{"formula": "rhombohedral LaAlO3", "sg": "R-3c", "case": "interstitial C", "xc": "r2SCAN with HSE06 band edges", "remark": "a lower state may be missing; a charge may not be stable; such peaks were too low in GaN", "peak photon energy emitted if electron capture by the +3 charge state is radiative [eV]": 1.06}
{"formula": "amorphous ternary oxide containing gallium and zinc in a mole ratio of 1 to 1", "case": "O atom (bonded to 2 Ga and 1 Zn; 3.83 Å from the defect) at interstitial H (charge -1; as a hydroxyl; nearest metals Zn at 2.4 Å, Ga at 2.5 Å, Ga at 2.6 Å, Zn at 2.6 Å and Ga at 2.9 Å)", "xc": "DFT-r2SCAN", "remark": "not checked against measurements; a learned potential made the glass; metals trap two of the electrons; without the cell's charged background, about 0.2 eV higher per unit of positive charge; with the core hole its sign may differ", "O 1s binding energy shift without final-state effects, relative to the O average in the defect-free film [eV]": 0.20, "ΔE_B(O 1s, initial state) with respect to the same site in the defect-free cell [eV]": -0.19}
{"formula": "fluorinated wurtzite ZnO(10-10) (F coverage 11.9 nm⁻²)", "case": "O atom (bonded to Ru, and to Zn of the surface) of intact adsorbed RuO4, θ = 0.75 nm⁻²", "xc": "PBEsol ΔSCF on r2SCAN+rVV10 geometries", "remark": "not checked against measurements; the surface is metastable, as it has a lower form; less sure, as electrons probably drifted into a level that the hole pulls down", "E_B(O 1s) − E_B(O 1s, O bonded to Ru in RuO4 gas) [eV]": -1.29}
{"formula": "all-amorphous SiO2-on-InGaZnO4 stack", "case": "In atom (bonded to 4 O at 2.08 to 2.14 Å and 1 Cl at 2.57 Å; bonded to the added Cl; 0.6 Å into the amorphous InGaZnO4 from the interface) at an O vacancy with added Cl (charge +1; 1.5 Å into the amorphous InGaZnO4 from the interface) in a stack", "xc": "PBEsol ΔSCF on HSE06 geometries", "remark": "atoms' shifts narrowly missed their lab check; one small model of the interface; a final state kept from drawing electrons into an empty level", "In 3d core-level shift with respect to the mean binding energy in the interior of a-InGaZnO4 without the defect [eV]": 1.60, "initial-state In 3d CLS vs. the mean line of the defect-free a-InGaZnO4 interior [eV]": 1.56, "final-state contribution to the In 3d core-level shift relative to the mean line inside defect-free amorphous InGaZnO4 [eV]": 0.04}
{"formula": "ordered Ga0.875Al0.125As", "sg": "F-43m", "case": "aluminum-site cobalt (Co_Al), atomically ordered alloy", "xc": "DD-RSH-CAM", "remark": "a further charge may be stable; this method missed its lab check", "maximum stable charge state [e]": 0.00, "lowest stable charge state [e]": -1}
{"formula": "monoclinic P21/c HfO2 co-doped with Sr (3.12%) and Mo (3.12%) on the cation sublattice", "case": "no applied stress, one SQS realization with cell contents Hf30SrMoO64", "xc": "DFT-PBEsol", "remark": "not checked against measurements", "theoretical VBM–CBM gap (counting any defect levels) [eV]": 1.64}
{"formula": "gaseous Ag(C8H23Si3)(C11H20N2) (C8H23Si3 has SMILES CC[Si-]([Si](C)(C)C)[Si](C)(C)C, C11H20N2 has SMILES CC(C)(C)n1[c-][n+](C(C)(C)C)cc1)", "case": "from the crystal structure (P-1, Z = 2, primitive cell)", "xc": "rev-vdW-DF2", "lowest harmonic vibrational wavenumber [1/cm]": 9}
{"formula": "ordered Mg0.75Cd0.25Te", "sg": "P-43m", "case": "copper at an interstitial site (Cu_i), atomically ordered alloy", "xc": "r2SCAN+rVV10 with HSE06 band edges", "remark": "a lower state may be missing; a further charge may be stable", "maximum stable charge state [e]": 1, "lowest stable charge state [e]": -1}